DFT results

[r2SCAN+rVV10] α-cristobalite SiO2(101) with a single-silanol density of 4.9 nm⁻², band of the O-H stretch of OH bonded to Si (one mode per cell) at the reacting site after the step In-O-H* + HfCl4 → In-O-HfCl3* + HCl (earlier: InMe3 binds at O-H and loses Me as CH4, then H2O replaces the grafted group's Me with OH, releasing CH4 (twice)), in-plane cell area of 1.6 nm² (remark: not checked against measurements; the product may have lower forms): absolute IR intensity A per cell (E-field perpendicular to the surface) = 19 km/mol
[PBEsol ΔSCF on r2SCAN+rVV10 geometries] hydroxylated anatase TiO2(001), with 4.7 terminal OH per nm², surface Ti atom (bonded to 5 O, and to N of the adsorbate; 1.5 Å below the adsorbate-free surface's top heavy atom; one of 2 alike) beside the adsorbed product of the step O-H* + Zr(NMe2)4 → O-Zr(NMe2)3* + HNMe2, coverage 0.78 per nm² (remark: its lab check passed, but had no case like this; the real surface's full reconstruction is left out; its calibration, in a metal, may not carry over; the product may have lower forms; less sure, as electrons probably drifted into a level that the hole pulls down; less sure for a transition metal in a compound): Ti 2p3/2 BE (vs. E_vac of the adsorbate-free surface, one-point calibration to experiment) = 462.71 eV